Calculations on MgLi2SnSe4 in I-4 with PET-OMAD-S (machine-learned potential) yield a formation energy per atom of -0.9 eV per atom.
Calculations on TiZrAg in I4mm with optPBE-vdW yield a formation energy per atom of -0.1 eV per atom.
With r²SCAN, we obtain for ordered Ba0.5Sr0.5I2 in R-3m a formation energy per atom of -2.1 eV per atom.
With GGA-PBEsol, we obtain for IrMoNbZr in F-43m a formation energy per atom of -0.4 eV per atom.
With r²SCAN, we obtain for Al5As4In2P3 in R3m a formation energy per atom of -0.6 eV per atom.
With GGA-PBEsol, we obtain for Al3As2Sb in Imm2 a formation energy per atom of -0.3 eV per atom.
With PET-OMat-S (machine-learned potential), we obtain for CaS2 in I4/mcm a formation energy per atom of -1.4 eV per atom.
Calculations on As2BaNiTi in I-4m2 with HSE (remark: doubtful: it includes the strain energy of another functional's geometry) yield a formation energy per atom of -1.1 eV per atom.
With r²SCAN, we obtain for SrZrAg2 in P4/mmm a formation energy per atom of 0.0 eV per atom.
With PET-MAD-S 1.6 (machine-learned potential), we obtain for CHfSTa in P-6m2 a formation energy per atom of -1.2 eV per atom.
With HSE, we obtain for GePd3PtSi3 in P4mm a formation energy per atom of -0.4 eV per atom.
With vdW-DF-cx, we obtain for Ge2HfO8Zr in I-4m2 (remark: doubtful: it includes the strain energy of another functional's geometry) a formation energy per atom of -2.7 eV per atom.